DFT results

Co2MnO5(OH) (space group Pmn21) | r2SCAN+rVV10 | B_0 233 GPa
Ni8Pt (space group P-3m1) | r²SCAN | B_0 214 GPa